{"formula": "rhombohedral In4Te2SeS", "sg": "R3m, rhombohedral", "xc": "rVV10", "remark": "without LO-TO splitting", "top zone-centre optical mode [1/cm]": 214}
{"formula": "antiperovskite Co3MgC", "xc": "GGA-PBEsol", "remark": "without LO-TO splitting", "top zone-centre optical mode [1/cm]": 622}
{"formula": "trigonal Li2H6PtO6", "sg": "P-3, trigonal", "xc": "MACE-MPA-0+D3(BJ) (machine-learned potential)", "remark": "without LO-TO splitting", "top zone-centre optical mode [1/cm]": 3297}
{"formula": "Ba2Ag2Al", "sg": "Immm", "xc": "GGA-PBEsol", "remark": "without LO-TO splitting", "top zone-centre optical mode [1/cm]": 217}
{"formula": "tetragonal GeSi5", "sg": "I-4m2, tetragonal", "case": "uniaxially strained by -2% along [110]", "xc": "GGA-PBEsol", "remark": "without LO-TO splitting", "top zone-centre optical mode [1/cm]": 500}
{"formula": "WO3", "sg": "Pm-3m", "case": "+1.2% biaxial strain in the (111) plane", "xc": "r²SCAN", "remark": "without LO-TO splitting", "top zone-centre optical mode [1/cm]": 574}
{"formula": "monoclinic AuGeAs2", "sg": "C2/m, monoclinic", "xc": "r²SCAN", "remark": "without LO-TO splitting", "top zone-centre optical mode [1/cm]": 254}
{"formula": "CaPtAl", "sg": "P-62m", "xc": "GGA-PBEsol", "remark": "without LO-TO splitting", "top zone-centre optical mode [1/cm]": 337}
{"formula": "Ti2Ni3Al", "sg": "P4/mmm", "xc": "PET-OMat-S (machine-learned potential)", "remark": "without LO-TO splitting", "top zone-centre optical mode [1/cm]": 310}
{"formula": "tetragonal AgCuTlInSe4", "sg": "I-4, tetragonal", "xc": "GGA-PBEsol", "remark": "without LO-TO splitting", "top zone-centre optical mode [1/cm]": 209}
{"formula": "In2SnS", "sg": "R-3m", "xc": "GGA-PBEsol", "remark": "without LO-TO splitting", "top zone-centre optical mode [1/cm]": 137}
{"formula": "orthorhombic TiCu4Al", "sg": "Cmmm, orthorhombic", "xc": "GGA-PBEsol", "remark": "without LO-TO splitting", "top zone-centre optical mode [1/cm]": 315}
{"formula": "monoclinic PTaO4", "sg": "Cm, monoclinic", "xc": "SevenNet-l3i5 (machine-learned potential)", "remark": "without LO-TO splitting", "top zone-centre optical mode [1/cm]": 873}
{"formula": "ScInSnAl", "sg": "Pmmm", "xc": "PET-MAD-S 1.6 (machine-learned potential)", "remark": "without LO-TO splitting", "top zone-centre optical mode [1/cm]": 234}
{"formula": "trigonal Mg2PbS3", "sg": "P-3m1, trigonal", "xc": "PET-MAD-S 1.6 (machine-learned potential)", "remark": "without LO-TO splitting", "top zone-centre optical mode [1/cm]": 353}
{"formula": "tetragonal CaIr2SiGe", "sg": "I4mm, tetragonal", "case": "+1% biaxial strain parallel to (100)", "xc": "PET-OMat-S (machine-learned potential)", "remark": "without LO-TO splitting", "top zone-centre optical mode [1/cm]": 378}